r2SCAN meta-GGA gives VCl3 in R-3c, No. 167 an energy of formation of -1.55 eV per atom. When VCl3 (FeCl3 type, R-3) is measured, the formation enthalpy is -586 kJ/mol.
HSE06+D3(BJ) predicts that Sn2TeSe6 in P-31m, No. 162 has a volume of 25.1 Å³ per atom.
mBEEF predicts that Al3NAs2 in I-4m2, No. 119 (+1.5% uniaxial deformation along [110]) has an energy relative to the unstrained cell of 1.622 meV/atom and a uniaxial stress, positive in tension of 2.031 GPa.
r2SCAN meta-GGA gives monoclinic WO3 in P21/c, No. 14 (-2% uniaxial deformation along [100]) an energy relative to the unstrained cell of -0.283 meV/atom and a uniaxial stress, positive in tension of -0.920 GPa.
CAM-B3LYP gives In4P2AsSb in P3m1, No. 156 a calculated smallest direct gap of 2.452 eV.
HSE06+D3(BJ) predicts that VS2 in R3m, No. 160 (-2.4% uniaxial deformation along [1-100]) has a volume of 16.0 Å³ per atom.
PET-OMAD-S (machine-learned potential) predicts that NaIr3B in P6/mmm, No. 191 has a bulk modulus of 211 GPa.
SG4 predicts that Li2Al in Cmmm, No. 65 has a density of states within about 0.2 eV of the Fermi level of 0.279 states/eV per atom.
rVV10 gives ZrTiTe4 in P2/m, No. 10 (-2% uniaxial deformation along [001]) (remark: without LO-TO splitting) a top optical phonon of 231 cm⁻¹.
DFT (PBEsol) gives ZrSi2C3 in Pmm2, No. 25 a shear modulus (Hill average) of 60.32 GPa, a Young's modulus (Hill average) of 163.1 GPa, a Poisson's ratio (Hill average) of 0.352, a longitudinal speed of sound in a polycrystal of 7.943 km/s, a transverse speed of sound in a polycrystal of 3.800 km/s and an elastic Debye temperature of 553.4 K.
HSE06 hybrid DFT gives Mn2CSb in P63/mmc, No. 194 (constrained to the Nb2CSb lattice) a density of states within about 0.2 eV of the Fermi level of 0.373 states/eV per atom, a spin polarisation near the Fermi level of 39.12 % and a largest spin moment on one atom of 4.017 μB.
DFT (PBEsol) gives Ce3GaN in Pm-3m, No. 221 a density of states within about 0.2 eV of the Fermi level of 1.990 states/eV per atom, a spin polarisation near the Fermi level of 31.57 %, a shear modulus (Hill average) of 49.28 GPa, a Young's modulus (Hill average) of 123.0 GPa, an elastic constant C11 of 176.4 GPa and an elastic constant C12 of 34.16 GPa.
r2SCAN meta-GGA predicts that In3GaS3Se3 in R3 (-1% biaxial strain in the (0001) plane) has a lowest optical phonon at the zone centre (negative if imaginary) of 51.76 cm⁻¹.
r2SCAN meta-GGA gives Ag9Pt in P4/mmm, No. 123 a density of 11.38 g/cm³, a mean distance to the nearest neighbour of 2.861 Å, a lattice constant a of 2.872 Å, a lattice constant c of 20.62 Å and a mean distance from the Pt site to its 12 nearest neighbours of 2.848 Å.
HSEsol predicts that ScNb2B6 in P6/mmm, No. 191 has a bulk modulus of 285 GPa.
DFT (PBEsol) gives La2Rh2Ag in P2/m, No. 10 (remark: doubtful: it relaxed to a cell whose proportions differ from the given one's by over 8%) an energy of formation of -0.52 eV per atom.
DFT (PBEsol) predicts that TaNiCu2 in P4/mmm (on the lattice of TaNiAl2) has a resistivity times mean free path, ρλ (in the basal plane) of 7.474 10⁻¹⁶ Ω m² and a resistivity times mean free path, ρλ (along c) of 11.44 10⁻¹⁶ Ω m².
HSE06 hybrid DFT gives CdAl2S4 in P-42m, No. 111 (constrained to the MgAl2S4 lattice) a mean distance to the nearest neighbour of 2.296 Å and a mean distance from the Cd site to its 4 nearest neighbours of 2.502 Å.
DFT (PBEsol) gives Mg2CdZnSe4 in P-4m2, No. 115 (under biaxial strain of -2% in the (110) plane) a volume of 25.3 Å³ per atom.
r2SCAN meta-GGA gives GaAl4Sb5 in I-4m2, No. 119 (remark: without LO-TO splitting) a top optical phonon of 342 cm⁻¹.
DFT (PBEsol) gives HfZn3 in P4/mmm, No. 123 a calculated band gap of 0.00 eV.
DFT (PBEsol) predicts that Mg3Sc2 in R-3m, No. 166 has an elastic constant C33 of 104.9 GPa, an elastic constant C44 of 19.52 GPa, a Poisson's ratio (Hill average) of 0.326, a longitudinal speed of sound in a polycrystal of 5.276 km/s, a transverse speed of sound in a polycrystal of 2.683 km/s and an elastic Debye temperature of 314.4 K.
r2SCAN meta-GGA gives HfZrVN3 in P-6m2, No. 187 an energy of formation of -1.50 eV per atom.
HSE06 hybrid DFT predicts that Sc2Te3 in Immm has a calculated band gap of 0.72 eV.
DFT (PBEsol) predicts that Nb4Cu in Fmmm, No. 69 (constrained to the Nb4Au lattice) has a lowest optical phonon at the zone centre (negative if imaginary) of 63.45 cm⁻¹.
r2SCAN+rVV10 predicts that Zr3S5Te in P31m has an energy of formation of -1.73 eV per atom.
DFT (PBEsol) gives TiTaC in I41md an elastic constant C33 of 230.0 GPa, an elastic constant C44 of 117.5 GPa, a Poisson's ratio (Hill average) of 0.374, a longitudinal speed of sound in a polycrystal of 5.267 km/s, a transverse speed of sound in a polycrystal of 2.362 km/s and an elastic Debye temperature of 335.7 K.
AM05 gives ZnGaSnBi2Sb in Imm2, No. 44 a volume of 33.4 Å³ per atom.
r2SCAN+D3(BJ) gives CsHO in Cmc21, No. 36 a mean electronic relative permittivity of 2.771 and a long-wavelength refractive index (mean over directions) of 1.665.
MACE-MPA-0 (machine-learned potential) predicts that GaGe2Sb in I-42d, No. 122 (under 3 GPa) has a volume of 25.3 Å³ per atom.
r2SCAN meta-GGA predicts that Ga5Al3As8 in R3m, No. 160 has a volume of 22.8 Å³ per atom.
DFT (PBEsol) gives Hg2InAlI4 in P1, No. 1 (under biaxial strain of +2.25% in the (001) plane) (remark: without LO-TO splitting) a top optical phonon of 330 cm⁻¹.